Q: What does HSE06 give for YLaAl4 (space group F-43m) (constrained to the YScAl4 lattice)?
A: The wavenumber of the lowest-lying optical phonon at the Brillouin zone centre (negative if imaginary) is 156.7 cm⁻¹.

Task: estimate the PET-OMat-S (machine-learned potential) result for RbYS2 (space group P63/mmc).
Answer: wavenumber of the lowest-lying optical phonon at the Brillouin zone centre (negative if imaginary) 43.58 cm⁻¹

Task: estimate the MACE-MPA-0 (machine-learned potential) result for FePt2 (space group Immm).
Answer: wavenumber of the lowest-lying optical phonon at the Brillouin zone centre (negative if imaginary) 88.46 cm⁻¹

Q: What does SG4 give for 4H-Ge (space group P63/mmc) (-1.6% uniaxial strain along [11-20])?
A: The wavenumber of the lowest-lying optical phonon at the Brillouin zone centre (negative if imaginary) is 42.57 cm⁻¹.

Task: estimate the HSE06+D3(BJ) result for TiSn2S3Se3 (space group P3m1) (on the lattice of ZrSn2S3Se3).
Answer: wavenumber of the lowest-lying optical phonon at the Brillouin zone centre (negative if imaginary) 23.30 cm⁻¹

Q: What does PBEsol give for CdZn2S2Se (space group R3m)?
A: The wavenumber of the lowest-lying optical phonon at the Brillouin zone centre (negative if imaginary) is 38.70 cm⁻¹.

Q: What does PET-MAD-S 1.6+D3(BJ) (machine-learned potential) give for Be2Br3I (space group Cm) (constrained to the Be2Cl3I lattice)?
A: The wavenumber of the lowest-lying optical phonon at the Brillouin zone centre (negative if imaginary) is 59.31 cm⁻¹.

Q: What does PBEsol give for AgInGeSe4 (space group I-4)?
A: The wavenumber of the lowest-lying optical phonon at the Brillouin zone centre (negative if imaginary) is 48.40 cm⁻¹.

Experiment gives Al0.5Ga0.5As (alloy, F-43m) at ambient pressure a thermal conductivity of 11 W/(m K) (alloy).
Task: estimate the PBEsol result for CuAu-ordered GaAlAs2 (at a pressure of 2 GPa).
Answer: wavenumber of the lowest-lying optical phonon at the Brillouin zone centre (negative if imaginary) 78.11 cm⁻¹, lattice thermal conductivity at 300 K, averaged over x, y and z 38.41 W/m·K, κ_L perpendicular to c at 300 K 39.16 W/m·K and average lattice thermal conductivity of the isotopically pure crystal at 300 K 38.90 W/m·K

Task: estimate the r2SCAN result for monoclinic Cu2SiS3 (space group Cc) (-1.5% biaxial strain in the (001) plane).
Answer: wavenumber of the lowest-lying optical phonon at the Brillouin zone centre (negative if imaginary) 71.76 cm⁻¹, one-third of the trace of the high-frequency dielectric tensor 8.019 and static refractive index n(0) averaged over directions 2.832

Task: estimate the PBEsol result for Mg3Y2Lu (space group P4/mmm).
Answer: wavenumber of the lowest-lying optical phonon at the Brillouin zone centre (negative if imaginary) 76.87 cm⁻¹

Q: What does rVV10 give for Ti4S3Se3Te2 (space group P3m1)?
A: The wavenumber of the lowest-lying optical phonon at the Brillouin zone centre (negative if imaginary) is 13.47 cm⁻¹.